First-principles data

Task: estimate the hybrid DFT (HSE06) result for HgBeTe₂ (I4̄2d).
Answer: computed E_gap 1.90 eV

Q: What does the study of adsorption in HSE06+D4 (starting from r²SCAN's structures) give for the (101̄4) ScHfC₂ surface (R3̄m)?
A: The ΔE_ads of H (HSE06-D4) is -1.82 eV.